{"compound": "Si2SnGe", "space_group": "Pmm2", "system": "2 + 2 superlattice", "method": "PBEsol", "mean distance from Sn to its 4 nearest neighbours [Å]": 2.609}